Simulation summary

Crystal, Space group, System, Functional, Remark, Result
Si(001)-(2×1) surface terminated with hydrogen except at the reaction site, -, "band of the antisymmetric deformation of SiH3 bonded to Ge (4 modes per cell) at the reacting site after the step Si2H6(g) → SiH3* + SiH3* (at neighbouring atoms of two dimers in one row (bare Ge and bare Ge)), 2.4 nm² supercell", r²SCAN+rVV10, the product may have lower forms, harmonic wavenumber (intensity-weighted mean) 935 cm-1; harmonic wavenumber with D in place of H 670 cm-1
wurtzite zinc oxide, -, "interstitial hydrogen atom paired with nitrogen at the oxygen position (Hᵢ–N_O), charge 0, atom: Zn with 3 O at 1.98 to 1.99 Å and 1 N at 2.02 Å, 2.0 Å from the defect", PBEsol ΔSCF on r²SCAN geometries, "such values missed their lab check, which had only other elements", core-level Zn 2p binding-energy shift (relative to the perfect crystal) 0.22 eV
Ru, P63/mmc, interstitial H at the coherent twin boundary on (10-12), DFT-r2SCAN, -, Bader charge of H (on the lowest site in the fault) -0.23 e; distance from H to its nearest atom (on the lowest site in the fault) 1.912 Å; Bader charge of H (far from the fault) -0.23 e; distance from H to its nearest atom (far from the fault) 1.926 Å; relaxation volume (far from the fault) 2.1 Å³
pristine (0001) facet of hexagonal-phase La₂O₃, -, "C atom (in C3H9Si; bonded to 3 H and Si, and to La of the surface) of the adsorbed product of the step SiMe3(NMe2) → SiMe3* + NMe2*, surface coverage 0.83 nm⁻²", r²SCAN on r²SCAN+rVV10 geometries, the product may have lower forms, Bader charge of C (ground state) -0.78 e
ZnInGaO₄ (indium gallium zinc oxide), R3m, "phosphorus at the oxygen position (P_O), modeled as an ordered structure, phosphorus relaxed away from the oxygen site surrounded by 3 Ga and 1 Zn atoms, defect charge +1", DFT-r2SCAN, -, on-site force constant of P (softest direction) 15.6 eV/Å²; on-site force constant of P (intermediate direction) 28.3 eV/Å²; on-site force constant of P (stiffest direction) 28.7 eV/Å²
"SiH4 adsorbed on bare α-quartz SiO2(0001), closed by siloxane bridges", -, "coverage 0.70 per nm², intact", rev-vdW-DF2//r²SCAN+rVV10, not checked against measurements, adsorption energy (negative if bound) -0.17 eV
Ag (silver), Fm3̄m, substitutional cobalt atom (Co_Ag), DFT-PBEsol, -, local magnetic moment of the Co defect atom along the cell's 1.72 μB
Rh(111) (clean surface), -, "Cl atom (bonded to Si, and to Rh of the surface; one of 3 alike) of intact adsorbed SiCl4, surface coverage 1.01 nm⁻²", r²SCAN ΔSCF on r²SCAN+rVV10 geometries, "not checked against measurements; at best metastable, as a reacted form is lower", "core-level Cl 2p3/2 binding-energy shift (relative to Cl bonded to Si in gaseous SiCl4, after adding the adsorbate-free surface's work function) -1.08 eV; initial-state part of the Cl 2p3/2 shift (relative to Cl bonded to Si in gaseous SiCl4, after adding the adsorbate-free surface's work function) 1.37 eV; final-state (screening) part of the Cl 2p3/2 shift (relative to Cl bonded to Si in gaseous SiCl4, after adding the adsorbate-free surface's work function) -2.45 eV"
"Pca2_1 HfO₂:(Gd,Si) with 12.5% Gd and 6.25% Si on the cation sublattice and 3.12% charge-compensating V_O on the O sublattice", -, "cell and ions relaxed to zero stress, single Hf₂₆Gd₄Si₂O₆₂ SQS cell, single-domain state, 1 along the long axis, 3 along P measured from the fluorite phase", DFT-PBEsol, not checked against measurements; the polar phase is strongly distorted, elastic constant C11 110 GPa; elastic constant C22 264 GPa; elastic constant C33 204 GPa; elastic constant C23 15 GPa; elastic constant C13 -38 GPa; elastic constant C12 -5 GPa
bare Mo(110), -, "reaction aniline → NHPh* + H* (by N-H scission), 1.12 nm² cell, gas at 10 Pa", transition-state theory on r²SCAN+rVV10, this method missed its lab check on sticking probabilities, Arrhenius activation energy of the reaction from the adsorbed state (250 °C) 0.75 eV; log10 of the prefactor of the reaction from the adsorbed state in s⁻¹ (250 °C) 13.4; log10 of the rate constant of the reaction from the adsorbed state in s⁻¹ (250 °C) 6.2; log10 of the reverse rate constant in s⁻¹ (250 °C) 2.2; log10 of the reaction probability per collision (250 °C) 0.0
gas-phase dissociative ionization e⁻ + CuCl(SMe2) → Cu(SMe2)⁺ + Cl + 2 e⁻, -, -, ωB97M-V//ωB97X-D3(BJ), not checked against measurements, thermochemical threshold energy at 0 K 10.53 eV
glassy Hf₂Si₂O₅N₂, -, "reaction Si-O + HF → Si-F + H-O of one molecule with one Si-O bond, at one 1.64 Å bond picked for a low transition state and for a low product, with the attacked Si bonded to 3 O and 1 N, and the leaving O to 1 Si and 2 Hf at angles of 90° and 138° to the bond", r²SCAN+rVV10, not checked against measurements; a learned potential made the glass; the search is unsure in glasses with a metal, energy of the molecule beside the bond before it reacts (relative to the free gas and the empty glass) -0.62 eV